Task: estimate the r2SCAN+D3(BJ) result for Hg2SbPO4I2 (Pm).
Answer: calculated band gap 1.68 eV

Task: estimate the SevenNet-l3i5 (machine-learned potential) result for the calcium fluoride CaF2 (Fm-3m) (-1% uniaxial strain along [110]).
Answer: E_strained − E_unstrained 0.369 meV per atom and σ (uniaxial, tension positive) -0.853 GPa

Q: What does DFT (PBEsol) give for the Co-Pd-Sn compound Co2PdSn4 (R-3m) (+2.25% biaxial strain in the (0001) plane)?
A: The atomic volume is 18.9 Å^3/atom.

Q: What does DFT (PBEsol) give for Sn3C3Pb2 (R3m)?
A: The ΔE_f is 0.77 eV per atom.

Q: What does HSE06 hybrid DFT give for Zn2Ni2La4BC (I4/mmm)?
A: The atomic volume is 21.8 Å^3/atom.

Q: What does DFT (PBEsol) give for Nb2Mn3Ge (R-3m)?
A: The aggregate shear-wave velocity V_S is 3.388 km s⁻¹ and the Debye temperature (elastic) is 475.5 K.

Task: estimate the r2SCAN meta-GGA result for the hafnium nickel germanide HfNi6Ge (P-6m2).
Answer: electronic DOS in a window of about ±0.2 eV centered on the Fermi energy 0.476 states/eV per atom

Task: estimate the PBEsol+D3 result for Sb2S2Te (R-3m).
Answer: bulk elastic modulus 56 GPa

Q: What does SevenNet-l3i5 (machine-learned potential) give for the Pt-Ag compound Pt3Ag2 (P-3m1)?
A: The ΔE_f is -0.04 eV per atom.

Q: What does DFT-LDA give for the magnesium cadmium sulfide MgCdS2 (R3m) (+1.5% biaxial strain in the (0001) plane, other dimensions held)?
A: The E_strained − E_unstrained is 4.318 meV per atom and the average of the two in-plane principal stresses (tension taken as positive) is 2.121 GPa.

Task: estimate the HSE06 hybrid DFT result for Rh2InSn3 (Fmm2) (remark: without LO-TO splitting).
Answer: ω_max(Γ) 232 1/cm

Task: estimate the BEEF-vdW result for the Ca-Mg-Ni compound Ca2MgNi2 (Immm).
Answer: atomic volume 21.7 Å^3/atom